Within HSE06, KMg2Be5P5 (space group No. 194) is found to have a calculated smallest direct band-gap energy E_g,dir of 1.70 eV.